DFT results

Meep, on r²SCAN with the gap of HSE06 run on BaGeTeO6 in P312 finished: wire-grid extinction ratio at 193 nm = 11.9 dB, wire-grid transmittance at 193 nm = 51 %
Meep, on r²SCAN with the gap of HSE06 run on NbNaSiO5 in P2_1/c finished: wire-grid extinction ratio at 193 nm = 57.6 dB, wire-grid transmittance at 193 nm = 28 %
Meep, on r²SCAN with the gap of HSE06 run on CoFe2Te3 (cobalt iron telluride) in Pmmn finished: wire-grid extinction ratio at 193 nm = 33.8 dB, wire-grid transmittance at 193 nm = 26 %
Meep, on r²SCAN run on ReRu2Al3Ge2 (rhenium ruthenium aluminum germanide) in P4/mmm, gap: HSE06, wavelength: 193, period: 100, width: 30, height: 150 finished: wire-grid extinction ratio at 193 nm = 26.8 dB, wire-grid transmittance at 193 nm = 35 %
Meep, on r²SCAN+rVV10 run on ordered ZnIn3.75Ga0.25ON4 in P1, gap: own, wavelength: 193, period: 100, width: 30, height: 150 finished: wire-grid extinction ratio at 193 nm = 28.4 dB, wire-grid transmittance at 193 nm = 31 %
Meep, on r²SCAN run on Pd17Ga5Th10O18 (palladium gallium thorium oxide) in I4/mmm finished: wire-grid extinction ratio at 193 nm = 42.6 dB, wire-grid transmittance at 193 nm = 28 %
Meep, on r²SCAN with the gap of VASP's G0W0 from r²SCAN run on Ni2CrWO8 (nickel chromium tungsten oxide) in Amm2, gap: G0W0, wavelength: 193, period: 100, width: 30, height: 150 finished: wire-grid extinction ratio at 193 nm = 29.0 dB, wire-grid transmittance at 193 nm = 31 %
Meep, on r²SCAN run on Sc3MgN (scandium magnesium nitride) in Pm-3m finished: wire-grid extinction ratio at 193 nm = 11.6 dB, wire-grid transmittance at 193 nm = 24 %
Meep, on r²SCAN with the gap of G0W0 from r²SCAN run on TaKSb2O6 in Pa-3, gap: G0W0, wavelength: 193, period: 100, width: 30, height: 150 finished: wire-grid extinction ratio at 193 nm = 33.7 dB, wire-grid transmittance at 193 nm = 25 %
Meep, on r²SCAN with the gap of HSE06 run on Ag3PS4 in I-42m, gap: HSE06, wavelength: 193, period: 100, width: 30, height: 150 finished: wire-grid extinction ratio at 193 nm = 41.0 dB, wire-grid transmittance at 193 nm = 28 %
Meep, on r²SCAN with the gap of HSE06 run on GdInWO6 (gadolinium indium tungsten oxide) in Pna2_1 finished: wire-grid extinction ratio at 193 nm = 33.8 dB, wire-grid transmittance at 193 nm = 28 %
Meep, on r²SCAN with the gap of HSE06 run on K4Dy3BiSe8 (potassium dysprosium bismuth selenide) in R-3m finished: wire-grid extinction ratio at 193 nm = 35.7 dB, wire-grid transmittance at 193 nm = 27 %
Meep, on r²SCAN with the gap of HSE06 run on AlTiTaO6 (aluminum titanium tantalum oxide) in P4_2nm finished: wire-grid extinction ratio at 193 nm = 30.1 dB, wire-grid transmittance at 193 nm = 29 %
Meep, on r²SCAN with the gap of HSE06 run on SrNb2N4 (strontium niobium nitride) in Pnma finished: wire-grid extinction ratio at 193 nm = 31.3 dB, wire-grid transmittance at 193 nm = 28 %
Meep, on r²SCAN run on MgNiSc3N4 (magnesium nickel scandium nitride) in Cmcm finished: wire-grid extinction ratio at 193 nm = 37.4 dB, wire-grid transmittance at 193 nm = 27 %
Meep, on r²SCAN with the gap of HSE06 run on Ca2TeBrCl in R3m finished: wire-grid extinction ratio at 193 nm = 34.5 dB, wire-grid transmittance at 193 nm = 26 %
Meep, on r²SCAN with the gap of G0W0 from r²SCAN run on BiDy2PrCs4SeS7 in Cm, gap: G0W0, wavelength: 193, period: 100, width: 30, height: 150 finished: wire-grid extinction ratio at 193 nm = 27.5 dB, wire-grid transmittance at 193 nm = 28 %
Meep, on r²SCAN with the gap of HSE06 run on SrLaNiH5 (strontium lanthanum nickel hydride) in P2_1/c finished: wire-grid extinction ratio at 193 nm = 32.9 dB, wire-grid transmittance at 193 nm = 29 %
Meep, on r²SCAN with the gap of HSE06 run on Sn3CrZn8O2N10 in Pc finished: wire-grid extinction ratio at 193 nm = 41.7 dB, wire-grid transmittance at 193 nm = 29 %
Meep, on PBEsol with the gap of HSE06 run on Mg2ZnN2 (magnesium zinc nitride) in I4/mmm, gap: HSE06, wavelength: 193, period: 100, width: 30, height: 150 finished: wire-grid extinction ratio at 193 nm = 46.7 dB, wire-grid transmittance at 193 nm = 27 %
Meep, on r²SCAN with the gap of HSE06 run on Sr2GaTaO6 (strontium gallium tantalum oxide) in I4/m finished: wire-grid extinction ratio at 193 nm = 18.5 dB, wire-grid transmittance at 193 nm = 10 %
Meep, on r²SCAN+rVV10 with the gap of HSE06 run on InSb3O6 in Ia-3 finished: wire-grid extinction ratio at 193 nm = 30.4 dB, wire-grid transmittance at 193 nm = 31 %
Meep, on r²SCAN+rVV10 with the gap of HSE06 run on Sn3TeS5 in I212121 finished: wire-grid extinction ratio at 193 nm = 26.5 dB, wire-grid transmittance at 193 nm = 28 %
Meep, on r²SCAN with the gap of HSE06 run on ZnHfO3 in R-3c finished: wire-grid extinction ratio at 193 nm = 6.3 dB, wire-grid transmittance at 193 nm = 56 %